Task: estimate the GGA-PBEsol result for Cs3ReO4 (I-42m).
Answer: elastic Debye temperature 161.0 K

Q: What does TASK give for the ordered Mg0.5Cd0.5S0.75Se0.25(010) surface (Cm) (6.2 Å film)?
A: The electron affinity is 2.3 eV.